Calculated properties

(001)-oriented ramsdellite MnO2 surface (space group Pnma, #62), thickness t = 9.3 Å; PBEsol (remark: not the ground state); net magnetization: 1.00 μ_B/atom
NbVO4 (space group I4_1md, #109); WC; net magnetization: 0.33 μ_B/atom
(110)-oriented NiCoFe2 surface (space group P4/mmm, #123), thickness t = 8.1 Å; LDA; net magnetization: 1.95 μ_B/atom
NiPt (space group P-6m2), (11-20) surface, 5.4 Å film; vdW-DF-cx; net magnetization: 0.53 μ_B/atom